Computed values

Q: What does DFT (PBEsol) give for orthorhombic GaBNP (space group Pmc2_1, no. 26)?
A: The bulk modulus B0 is 166 GPa.

Q: What does DFT (PBEsol) give for Rb2Au6Se3S (space group Cm)?
A: The bulk modulus B0 is 15 GPa.

Q: What does DFT (PBEsol) give for CsKLiSb (space group R3m)?
A: The bulk modulus B0 is 8 GPa.

Q: What does Stillinger-Weber (force field) give for tetragonal Hg5Zn2Se7 (space group I-4m2, no. 119)?
A: The bulk modulus B0 is 55 GPa.

Q: What does SG4 give for hexagonal BaNiZn (space group P-6m2, no. 187)?
A: The bulk modulus B0 is 47 GPa.

Q: What does PET-MAD-S 1.6 (machine-learned potential) give for monoclinic SnSiGe5C (space group Pm, no. 6)?
A: The bulk modulus B0 is 74 GPa.

Task: estimate the hybrid DFT (HSE06) result for Ti2TaCu3 (space group Pmmm) (remark: doubtful: it relaxed to a cell whose proportions differ from the given one's by over 8%).
Answer: bulk modulus B0 144 GPa

Task: estimate the PET-OMAD-S (machine-learned potential) result for Cs3K3Br2ClI3 (space group Cm).
Answer: bulk modulus B0 12 GPa

Task: estimate the DFT (PBEsol) result for monoclinic ordered Ta1.5Nb0.5GaB (space group Cm, no. 8).
Answer: bulk modulus B0 180 GPa

Q: What does PET-OMAD-S (machine-learned potential) give for trigonal Ti3Ta2NbC6 (space group P-3m1, no. 164)?
A: The bulk modulus B0 is 257 GPa.

Task: estimate the rev-vdW-DF2 result for trigonal Mg2SeBr2 (space group P-3m1, no. 164).
Answer: bulk modulus B0 28 GPa

Q: What does DFT (r2SCAN) give for cubic CaCd2La (space group Fm-3m, no. 225)?
A: The bulk modulus B0 is 43 GPa.

Q: What does AM05 give for Ru2Ge (space group Immm)?
A: The bulk modulus B0 is 251 GPa.

Q: What does DFT (PBEsol) give for trigonal Rh2CoAl3 (space group P-3m1, no. 164)?
A: The bulk modulus B0 is 205 GPa.

Task: estimate the vdW-DF3-opt1 result for hexagonal NaCdP (space group P6_3/mmc, no. 194).
Answer: bulk modulus B0 36 GPa

Task: estimate the hybrid DFT (HSE06) result for tetragonal MoRu4Al3 (space group P4/mmm, no. 123).
Answer: bulk modulus B0 255 GPa

Q: What does DFT (PBEsol) give for Rb2SrSnPbSe4 (space group Cm)?
A: The bulk modulus B0 is 21 GPa.

Task: estimate the DFT (PBEsol) result for orthorhombic CaMg2S3 (space group Immm, no. 71).
Answer: bulk modulus B0 71 GPa

Q: What does DFT (PBEsol) give for orthorhombic In2GaBSb2As2 (space group Pmm2, no. 25)?
A: The bulk modulus B0 is 59 GPa.

Q: What does PET-MAD-S 1.6 (machine-learned potential) give for BaSr2Pb3Se6 (space group C2/m)?
A: The bulk modulus B0 is 45 GPa.

Task: estimate the PET-OMAD-S (machine-learned potential) result for rhombohedral LaInS2 (space group R3m, no. 160).
Answer: bulk modulus B0 41 GPa

Task: estimate the hybrid DFT (HSE06) result for tetragonal NbTi2AlB (space group P4/mmm, no. 123).
Answer: bulk modulus B0 158 GPa

Task: estimate the HISS result for SrAg2Ga (space group R-3m).
Answer: bulk modulus B0 42 GPa

Task: estimate the hybrid DFT (HSE06) result for trigonal KCu3SSe (space group P3m1, no. 156).
Answer: bulk modulus B0 15 GPa